Computed values

crystal; space group; case; theory; HSE06 defect formation energy of interstitial hydrogen in the +1 charge state (Fermi level at the VBM, H2 gas reservoir) [eV]
Cd2Sn2Sb3As; C2; interstitial H; the study of a defect in HSE06 (with r2SCAN+rVV10's lattice and size correction); 1.09
In2AsP; P-4m2; interstitial H; the study of a defect in HSE06 (with r2SCAN+rVV10's lattice and size correction); 0.83
InAlN2; Pna21; interstitial H; the study of a defect in HSE06 (with r2SCAN's lattice and size correction); -0.58
bixbyite In2O3; -; hydrogen interstitial defect (H_{i}); the study of a defect in HSE06 (with r2SCAN's lattice and size correction); -1.90
Ba5 Bi5 O13; C2; hydrogen interstitial defect (H_{i}); the study of a defect in HSE06 (in r2SCAN's lattice); -0.89
Rb2 S4 U1; I4/mmm; hydrogen interstitial defect (H_{i}); the study of a defect in HSE06 (with r2SCAN+rVV10's lattice and size correction); -0.18